First-principles data

crystal & space group & system & functional & remark & result & experiment \\
\hline
monoclinic HfO2 & P21/c & interstitial H next to interstitial N, net spin 1 μB at charge +1 and 0 μB at charge 0, in a metastable form at charge +1 & HSE06 & one charge is never the lowest (negative U) & (1+/0) thermodynamic transition level above the valence band edge 1.38 eV; (1+/0) thermodynamic transition level below the conduction band edge 4.34 eV & - \\
N$_{2}$ substituting for S in freestanding monolayer 2H-WS$_{2}$ & - & - & r2SCAN+rVV10 & the same atoms are lower as another defect; such values missed their lab check & (1+/0) thermodynamic transition level above the valence band edge -0.01 eV; (1+/0) thermodynamic transition level below the conduction band edge 1.98 eV; (+1/0) charge transition level relative to the vacuum level -5.96 eV; (0/1-) thermodynamic transition level above the valence band edge 2.10 eV; (0/1-) thermodynamic transition level below the conduction band edge -0.13 eV; (0/-1) charge transition level relative to the vacuum level -3.85 eV & - \\
diamond cubic Si & Fd-3m & Rh on Si's site, net spin 1 μB at charge 0 and 0 μB at charge -1 & HISS & this method missed its lab check & (0/1-) thermodynamic transition level above the valence band edge 1.08 eV; (0/1-) thermodynamic transition level below the conduction band edge 0.35 eV & Si (Fd-3m): defect level below the conduction band 0.33 eV (for Rh, acceptor, substitutional, hydrogenated sample), defect level below the conduction band 0.32 eV (for Rh, acceptor, substitutional) \\
4H-CSi & P6$_{3}$mc & P$_{C}$-V$_{C}$ pair, in its lowest form at each charge & HSE06 & its two charges lie on unlike sites or axes; not checked against measurements & (2+/1+) thermodynamic transition level above the valence band edge 0.99 eV; pressure coefficient of the (+2/+1) charge transition level with respect to the valence band edge -6 meV/GPa; pressure coefficient of E$_{C}$ − ε(+2/+1) 8 meV/GPa & - \\
β-Si3N4 & P63/m & interstitial N, net spin 1 μB at charge +2 and 0 μB at charge +1 & HISS & this method missed its lab check & (2+/1+) thermodynamic transition level above the valence band edge 0.63 eV; (2+/1+) thermodynamic transition level below the conduction band edge 6.00 eV & - \\
adatom of O on free-standing monolayer WSe2 (2H) under 2% biaxial compression & - & - & r2SCAN+rVV10 & the same atoms are lower as another defect; such values missed their lab check & (0/1-) thermodynamic transition level above the valence band edge 2.05 eV; (0/1-) thermodynamic transition level below the conduction band edge -0.28 eV; (0/-1) charge transition level relative to the vacuum level -3.22 eV & - \\
cobalt ad-atom on a single freestanding sheet of 2H-phase MoTe$_{2}$ & - & - & dielectric-dependent range-separated hybrid r2SCAN & the same atoms are lower as another defect; such values missed their lab check & (1+/0) thermodynamic transition level above the valence band edge 1.08 eV; (1+/0) thermodynamic transition level below the conduction band edge 0.82 eV; (+1/0) charge transition level relative to the vacuum level -4.31 eV & - \\
2H-MoS2 & P63/mmc & interstitial Cu & HSE06 & a lower state may be missing; less sure for a partly filled d or f shell; this method missed its lab check & (1+/0) thermodynamic transition level above the valence band edge 1.25 eV; (1+/0) thermodynamic transition level below the conduction band edge 0.20 eV & - \\
monoclinic O$_{2}$Zr & P2$_{1}$/c & Cu$_{Zr}$ & DD-RSH-CAM & less sure for a partly filled d or f shell; the carriers may be the host's own; a charge may not be stable; this method missed its lab check & (3+/1+) thermodynamic transition level above the valence band edge 0.83 eV; (3+/1+) thermodynamic transition level below the conduction band edge 5.46 eV & - \\